crystal	symmetry	method	enthalpy of formation [eV/atom]
TaPt₂Ag	P4/mmm, No. 123	mBEEF	-0.38
ZnZr₃N₄	I4/mmm, No. 139	DFT-r2SCAN	-1.50